Computed values

1. SnPb₆S₇ (space group No. 148), Bi dopant on a S site (Bi_{S}) (next to 6 Pb), on 1 of 28 sublattice sites: DFT-HSE06 (remark: doubtful: the k-mesh, or the interpolation on it, may be too coarse) calculated widest gap near the Fermi level 0.542 eV
2. CeRuAsO (space group P4/nmm): DFT-r2SCAN volume 17.2 Å³ per atom
3. ordered GaP₀.₆Sb₀.₄ (space group No. 44): PET-OMat-S (machine-learned potential) lowest optical phonon at the zone centre (negative if imaginary) 48.71 cm⁻¹
4. Ca2CrNbO6 (space group P21/c), (010) surface, 11.0 Å film: r2SCAN+rVV10 (remark: not the ground state) net moment 0.30 μB per atom
5. BiIn₂Hg₄Sr₂Sb (space group No. 8): DFT-HSE06 (remark: doubtful: it includes the strain energy of another functional's geometry) energy of formation -0.41 eV per atom
6. NbTe₅ (space group No. 63), ultrathin sheet, 2 ML: r2SCAN+D3(BJ) work function 4.20 eV
7. Gd₂Te₃ (space group No. 62), (001) slab, 11.6 Å thick film: DFT-HSE06 ionization potential 4.82 eV
8. Cd2HgSSe2 (space group Cmc21), (100) surface, 12.8 Å film: DFT-HSE06 calculated band gap 1.84 eV
9. SnNi₂U₂ (space group No. 127): DFT (LDA) (remark: doubtful: it includes the strain energy of another functional's geometry) energy of formation -0.12 eV per atom
10. CrLi₂NaO₄ (space group No. 121), Mg dopant on a Na site (Mg_{Na}), on 1 of 4 sublattice sites: DFT-PBEsol density of states within about 0.4 eV of the Fermi level 0.312 states/eV per atom, spin polarisation near the Fermi level 99.44 %, net spin moment of the cell 5 μB, largest spin moment on one atom 1.133 μB
11. Ni₇HfAs₂ (space group No. 139), (100) slab, 5.6 Å thick film: PET-OMAD-S (machine-learned potential) surface energy 1.84 J/m²
12. AlCo (space group No. 198), (001) slab, 6.8 Å thick film: DFT-PBEsol work function 4.53 eV
13. PtPdNi2 (space group R-3m), (11-20) surface, 8.0 Å film: DFT-r2SCAN work function 4.72 eV
14. Sn₄Cu (space group No. 125), (100) slab, 12.6 Å thick film: HSEsol+SOC (remark: doubtful: the cells may differ in a second way, such as a distortion that only some of them made, so their differences needn't come from the stated change) work function 4.21 eV
15. IrTi₃O (space group No. 140), neutral H in an interstitial position (Hᵢ), vs. pure elements, 30 atoms/cell: DFT-r2SCAN defect formation energy 0.04 eV
16. Ag₇Pd₂ (space group No. 189), neutral Pd vacancy (V_{Pd}), 27-atom host supercell: mBEEF density of states within about 0.4 eV of the Fermi level 0.285 states/eV per atom
17. ordered PtS₀.₅Se₁.₅, ultrathin sheet: WC (remark: doubtful) electron affinity 4.52 eV
18. AsSeCl (space group No. 156), ultrathin sheet, layer count 1: PET-OMAD-S+D3(BJ) (machine-learned potential) cleavage energy 0.45 J/m²
19. Au₂NiMg₄ (space group No. 166), (101̄0) slab, 3.9 Å thick film: DFT-HSE06 calculated band gap 0.00 eV
20. Ta4Au (space group Fmmm): DFT-PBEsol elastic Debye temperature 218.2 K
21. AuInAs₂ (space group No. 12), (010) slab, 3.7 Å thick film: DFT-HSE06 ionization potential 4.72 eV
22. Al₄Cu₂Ti₃ (space group No. 12), (110) slab, 11.2 Å thick film: DFT-PBEsol work function 4.04 eV
23. NbTaMgBa₃O₉ (space group No. 156), neutral Nb self-interstitial (Nbᵢ), 30-atom host supercell: DFT-HSE06 calculated widest gap near the Fermi level 2.129 eV, calculated gap between filled and empty levels 1.146 eV, net spin moment of the cell 3 μB, largest spin moment on one atom 1.353 μB
24. AuCrF₆ (space group No. 148), neutral Cr vacancy (V_{Cr}), 32-atom host supercell: DFT-PBEsol net spin moment of the cell 4 μB, largest spin moment on one atom 1.409 μB